crystal, theory, interfacial separation [Å]
V(110)–anti-anatase-structured Mo2N(100) interface, r2SCAN+rVV10, 1.35
TiAl(101) on KCl(001) (rock salt structure), r2SCAN+rVV10, 2.41